Simulation summary

OFR2 predicts that CaCoNiSi₂ [I4̄m2] has a DOS near EF (about ±0.4 eV) of 0.645 states/eV per atom.

HSE03 predicts that a neutral C-site vacancy (V_{C}) in Nb₄GeC₂Sb [P6̄m2] (supercell of 32 atoms) has a DOS near EF (about ±0.4 eV) of 0.377 states/eV per atom.

TASK gives Ta₂Mo₃ [I4/mmm] a DOS near EF (about ±0.4 eV) of 0.512 states/eV per atom.

r²SCAN+SOC predicts that Ba₅Ca [P4/mmm] has a DOS near EF (about ±0.4 eV) of 1.431 states/eV per atom.

DFT-r2SCAN gives a neutral Hf-site vacancy (V_{Hf}) (3-fold site) in Hf₄C₃Ge [P6₃/mmc] (supercell of 48 atoms) a DOS near EF (about ±0.4 eV) of 0.189 states/eV per atom.

HSE03 gives Ge substituting for Ru in Ru2Al3 [I4/mmm] (1 in 10) a DOS near EF (about ±0.4 eV) of 0.253 states/eV per atom.

HSE12 gives HoMn₂Si₂ [I4/mmm] a DOS near EF (about ±0.4 eV) of 0.223 states/eV per atom, a spin polarization around the Fermi energy of -25.84 % and a highest spin moment of any atom of 4.038 μ_B.

AM05 predicts that V₃Mo₂Sn [Cmmm] has a DOS near EF (about ±0.4 eV) of 0.912 states/eV per atom.